DFT results

Ta2HfV2C5 (No. 160), v_Hf^0, 40 atoms per supercell | GGA-PBEsol | DOS near EF (about ±0.4 eV) 0.338 states/eV per atom